Simulation summary

We ran DD-r2SCAN on the V_O-Ga_Sn associate in rutile tin(IV) oxide (P4_2/mnm) (lowest-energy configuration for each charge state) (remark: the supercell may bias an open shell's anisotropy; not checked against measurements) and found that its rate of change of the formation energy with equibiaxial tensile strain in (001), charge +2, Fermi level at the top of the valence band is 58 meV/%, its strain derivative of the defect formation energy for uniaxial stress along [100] (tensile strain positive), charge state +2, EF at the VBM, minimum over defect orientations is 9 meV/% and its strain coefficient of the formation energy (tension positive) for uniaxial loading along [100] with free lateral relaxation, most positive over orientations, charge +2, Fermi level at EV is 14 meV/%.
When Pt2Si (diplatinum silicide) (I4/mmm) (after r2SCAN structural relaxation) is calculated with r2SCAN + spin-orbit coupling, the average carrier speed at the Fermi level is 11.0 ×10⁵ m/s.
We ran rev-vdW-DF2 on the surface reaction MoOCl4(ads) + SiCl3(ads) → MoOCl3(ads) + SiCl4(ads) on Si-terminated tetragonal MoSi2(112) (remark: a lower path, on which other bonds change too, may exist; a much lower path may exist; further bonds break past the saddle) and found that its length of the breaking Mo-Cl bond in the transition state is 3.54 angstrom, its Cl-Si separation at the saddle point for the nascent bond is 2.68 angstrom, its transition-state imaginary-mode wavenumber with immobile slab atoms, sign dropped is 63 cm-1, its Bader charge on the adsorbate in the transition state (net) is -1.90 e and its ΔZPE‡ (forward) is -0.04 eV.
We ran HSE06 on r2SCAN+rVV10 geometries on wurtzite Al0.75Sc0.25N with Ga on 16.7% of the cation sites ((0001) film at 0% biaxial strain, one quasi-random Al28Sc12Ga8N48 cell) (remark: this method missed its lab check) and found that its theoretical bandgap (counting any defect levels) is 4.8 eV.
We ran PBE0-D3(BJ)//ωB97X-D3(BJ) on the gas-phase dissociative electron attachment e⁻ + EtCHO → CH2CH2CHO + H⁻ (parent molecule: propanal) (remark: not checked against measurements) and found that its thermochemical onset at 0 K is 3.57 eV.
We ran HSE06 hybrid DFT on OH_Se in free-standing monolayer 1T-HfSe2 (remark: such sites, shapes and spins missed their lab check) and found that its net magnetic moment from spin at q = +1 is 0.0 μB and its net magnetic moment from spin at q = -1 is 0.0 μB.
When the aqueous conversion of [Fe(NH3)5(H2O)]²⁺ (octahedral, quintet) to [Fe(NH3)5(H2O)]²⁺ (octahedral, singlet) is calculated with LC-ωPBE-D3(BJ)/SMD//B3LYP-D4 with no outer waters (remark: not checked against measurements), the standard ΔG at 25 °C is 65.4 kJ mol⁻¹.
When an O atom (bonded to 2 Ga and 1 Zn at 1.85 to 2.06 Å) in amorphous InGaZnO_x (In/Ga/Zn molar ratio 1/3/2) (pristine, quenched model 4) is calculated with HSE06 on r2SCAN geometries (remark: such values missed their lab check; a learned potential made the glass), the electric quadrupole coupling constant C_Q of the O-17 nucleus is -4.57 MHz.
We ran r2SCAN+rVV10 on an N atom (in C12H30HfN3; bonded to 2 C and Hf; accepting an H bond from N; one of 3 alike) of the adsorbed product of the step N-H* + Hf(NEt2)4 → N-Hf(NEt2)3* + HNEt2 on Si3N4(0001) (β phase, NH2: 6.0 nm⁻², NH: 6.0 nm⁻²) (adsorbed at an areal density of 0.67/nm²) (remark: the product may have lower forms) and found that its minimum bond distance r_min(N–C) is 1.46 angstrom, its longest N–C bond length is 1.47 angstrom, its internuclear distance of the nitrogen-hafnium bond is 2.14 angstrom, its H···A contact length of the accepted hydrogen bond (D = N) is 2.16 angstrom and its Δz above the uppermost heavy atom of the adsorbate-free surface is 2.4 angstrom.
We ran B2GP-PLYP-D3(BJ)//ωB97X-D3(BJ) on the gas-phase dissociative electron attachment e⁻ + In(allyl)Me → In(allyl)⁻ + CH3 (remark: not checked against measurements) and found that its thermochemical onset at 0 K is 0.53 eV.
We ran r2SCAN meta-GGA on an O atom (bonded to 2 In and 1 Ga; 2.79 Å from the defect) at interstitial H (charge -1; as H on metal; nearest metals Ga at 1.6 Å, In at 2.3 Å, Zn at 2.7 Å, Ga at 3.0 Å and Ga at 3.0 Å) in amorphous InGaZnO4 of low density (4.75 g/cm³) (remark: such values missed their lab check; a learned potential made the glass; usually not the lowest form at this charge; includes a lasting rearrangement of the glass) and found that its electric quadrupole coupling constant C_Q of the O-17 nucleus is 4.98 MHz and its electric-field-gradient (EFG) asymmetry η is 0.42.
We ran CCSD(T)//ωB97X-D3(BJ) on the gas-phase electron-impact dissociative ionization C2F3Br + e⁻ → Br⁺ + C2F3 + 2e⁻ (parent molecule: bromotrifluoroethylene) and found that its thermochemical onset at 0 K is 15.14 eV.
We ran DFT (PBEsol) on rutile TiO2 with 1 Hf for Ti in 8 formula units ((101) film clamped to the lattice of IrO2, space group P-1) (remark: not checked against measurements; for one orientation of the dopants) and found that its ΔE_strain relative to the unstrained structure is 27.7 meV per formula unit, its average biaxial stress (+ tensile, − compressive) is -6.6 GPa, its in-plane strain ε∥ applied via the basal lattice parameter (> 0 for tension) is -3.42 % and its film in-plane strain set through cell parameter c (positive in tension) is 5.98 %.
When the second activated complex formed as water breaks the Si–N bond of SiF3-N(SiH3)2 (a cluster mimicking silicon nitride) with the help of HF in an aqueous medium (3 further explicit waters, etchant at 1 mol/L, associative path; at this point: H transfer) is calculated with ωB97M-V/SMD//B3LYP-D4, the Wiberg index of the scissile Si–N bond to the leaving group is 0.60, the q_IAO(central Si) is 2.02 e and the IAO charge q(N) of the leaving atom is -1.20 e.
We ran r2SCAN+rVV10 on the reaction Si-H* + Si(nPr)(OMe)3 → Si-Si(nPr)(OMe)2* + MeOH (ligand exchange on a hydrogen-ended surface) on dimerized Si(100)-(2×1), θ(H) = 1 ML, one H on every dimer atom (1.18 nm² surface cell) and found that its transition-state interatomic distance of the H–O bond made in the reaction is 0.99 angstrom, its R(Si-Si) in the transition-state geometry, new bond is 2.93 angstrom, its R(Si-H) in the transition-state geometry, bond broken is 2.27 angstrom, its R(Si-O) in the transition-state geometry, bond broken is 1.81 angstrom and its lower bound on the TS imaginary frequency is 82 cm-1.
When SiCl3I* → SiCl3* + I* on C49 TiSi2(021) (Si-terminated, a < c < b setting) is calculated with harmonic transition-state theory on rev-vdW-DF2 (remark: this method missed its lab check on barriers), the log10 of the forward rate coefficient in s⁻¹ at 200 °C is 11.9, the log10 of the forward rate coefficient in s⁻¹ at 300 °C is 12.1, the log10 of the forward rate coefficient in s⁻¹ at 400 °C is 12.2, the 300 °C reverse rate constant per site at unit coverages, log10(k/s⁻¹) is -1.0 and the log10 γ at 300 °C, γ = reaction probability per gas-surface collision is -1.3.
When the point defect O_i in ferroelectric orthorhombic hafnium(IV) oxide (lowest-energy configuration for each charge state) is calculated with HSE06 hybrid DFT (remark: not checked against measurements), the minimum principal component of the elastic dipole tensor for q = 0 (positive = expansive) is 1.3 eV, the intermediate eigenvalue of the elastic dipole tensor in charge state 0 (positive for lattice expansion) is 10.0 eV and the largest eigenvalue of the defect force-dipole tensor at charge 0 (positive when the defect expands the lattice) is 16.5 eV.
When a stack of Al-doped HfO2/SiO2 on Si(001) (interface 1, the upper (001) face of Si against SiO2) is calculated with HSE06 hybrid DFT (remark: one small model of the interface; this method missed its lab check), the valence band offset, E_VBM(Si) − E_VBM(a-SiO2) is 3.61 eV and the E_CBM(a-SiO2) − E_CBM(Si) is 2.73 eV.
When MoCl5 adsorbed on a full inhibitor layer of butanethiol (bound by BuSH → C4H9S* + ½ H2; 6.1 per nm²) on bare Cu(111) slab (1.48 nm² supercell) is calculated with transition-state theory on r2SCAN+rVV10 (remark: not checked against measurements; the adsorbed precursor is ionized, so this holds only at about one per cell; with estimated vibrations), the activation energy for molecular desorption from the Arrhenius equation at 400 °C is 1.13 eV, the log10 of the attempt frequency for molecular desorption in s⁻¹ at 400 °C is 16.8, the log10(k_des/s⁻¹) for molecular desorption at 250 °C is 6.0, the log10(k_des/s⁻¹) for molecular desorption at 400 °C is 8.4 and the log10(k_des/s⁻¹) for molecular desorption at 550 °C is 9.9.
We ran optB88-vdW//rev-vdW-DF2 on SiICH2CHCH2* → CH2CHCH2* + SiI* on Ni-terminated δ-Ni2Si(100) (lattice parameters b < a < c) (remark: not checked against measurements; a bond is so stretched that an adsorbate may be little more than its pieces) and found that its reaction energy at infinite separation of the adsorbed species is 0.13 eV.
When Y5Pd2In4 (Pbam) (r2SCAN structure, axes c < a < b) is calculated with r2SCAN meta-GGA, the Sharvin conductance per unit area through the (111) plane is 0.397 ×10¹⁵ S/m².
We ran r2SCAN meta-GGA on missing O atom with N added, near the boundary of amorphous HfO2 on amorphous In2O3 (a-HfO2 side of interface 1, d = 1.0 Å) (remark: one site in one model; a lower structure may be missing; not checked against measurements) and found that its detachment energy of nitrogen as a free atom when the Fermi level lies at the conduction band edge of amorphous In2O3 is 2.95 eV.
When the reaction HF(g) → F(surface) + 1/2 H2(g) on initially bare CoSi2(111), ending in a Si-Co-Si trilayer, after adsorbing 16.4 F per nm² (1.10 nm² surface cell) is calculated with RPBE//r2SCAN+rVV10 (remark: not checked against measurements; a rebuilt layer, which a real surface needn't reach; r2SCAN+rVV10's magnetism here may be an artefact), the average reaction energy from zero to this coverage is -0.93 eV.
When the point defect C_i in cubic dysprosium sesquioxide is calculated with HSE06 hybrid DFT (remark: a lower state may be missing; a further charge may be stable; this method missed its lab check), the highest thermodynamically stable charge state is 4 e and the q_min (lowest stable charge state) is -2 e.
When NiAs-type nickel bismuthide is calculated with DFT (PBEsol) (remark: not checked against measurements), the (ħω_p,a)² is 46.1 eV² and the (ħω_p,c)² is 33.4 eV².
When the gas-phase reaction Li(NEtMe) → LiH + MeN=CHMe is calculated with PBE0-D3(BJ) (remark: not checked against measurements), the 298 K reaction enthalpy is 144.4 kJ mol⁻¹ and the entropy change of the reaction at 298 K and 1 bar is 137 J/(mol K).
When the reaction BH2* → BH* + H* on Ru(10-11) is calculated with RPBE//rev-vdW-DF2, the transition-state energy relative to the adsorbed reactant is 0.04 eV.
We ran transition-state theory on r2SCAN+rVV10 on MoOCl4 adsorbed on a full inhibitor layer of ethanol (bound by EtOH + OH* → C2H5O* + H2O; 5.4 per nm²) on amorphous Al2O3 film surface with an areal OH density of 7.2/nm² (1.11 nm² supercell) (remark: not checked against measurements; one patch of a glass that a learned potential made; the slab has a lower form; with estimated vibrations) and found that its log10(k_des/s⁻¹) for molecular desorption at 250 °C is 13.0.
When the point defect Na_i in molybdenite (moly disulfide) (P6_3/mmc) is calculated with r2SCAN+rVV10 with HSE06 band edges + a hydrogenic model with r2SCAN's band mass (remark: a lower state may be missing), the (0/+1) charge transition level above the VBM is 1.39 eV and the (0/+1) charge transition level below the CBM is 0.09 eV.
When a Ga atom (neighbours O at 1.82, 1.90 and 1.93 Å; H at 2.03 Å; nearest metal Ga at 2.87 Å; 1.67 Å from the defect) at an O vacancy holding one H (charge 0; as H on metal; the missing O was bonded to 3 Ga; nearest metals Ga at 1.3 Å, Ga at 1.7 Å, Ga at 2.8 Å, Ga at 3.3 Å and Ga at 3.5 Å) in a-Ga-Zn-O (cation ratio Ga:Zn = 5:1) is calculated with LAK on r2SCAN geometries (remark: not checked against measurements; a learned potential made the glass; the isotropic part lacks core polarization; this form is never the stable one in HSE06), the isotropic average Tr(A)/3 of the ⁶⁹Ga hyperfine tensor is 599 MHz, the ⁶⁹Ga hyperfine tensor principal component with the smallest absolute value is 561 MHz, the intermediate-magnitude principal value of the ⁶⁹Ga hyperfine tensor is 566 MHz and the largest-magnitude principal component of the gallium-69 hyperfine interaction is 668 MHz.
We ran transition-state theory on optB88-vdW//r2SCAN+rVV10 on the reaction O-H* + HfI4 → O-HfI3* + HI on amorphous WO3 with an OH density of 4.1 nm⁻², as a model of native W oxide (supercell area 1.46 nm², p_gas = 10 Pa) (remark: not checked against measurements; one patch of a glass that a learned potential made) and found that its Arrhenius desorption energy E_des of the gaseous product, T = 250 °C is 0.36 eV and its base-10 logarithm of the product desorption rate constant in s⁻¹ at 250 °C is 11.1.
We ran HSE06 hybrid DFT on Ga on Se's site in free-standing monolayer 2H-MoSe2 (remark: such values missed their lab check) and found that its (0/+1) charge transition level above the VBM is 0.34 eV, its (0/+1) charge transition level below the CBM is 1.63 eV, its (+1/0) transition level referenced to vacuum is -5.38 eV, its (-1/0) charge transition level above the VBM is 1.13 eV, its (-1/0) charge transition level below the CBM is 0.85 eV and its (0/-1) transition level referenced to vacuum is -4.59 eV.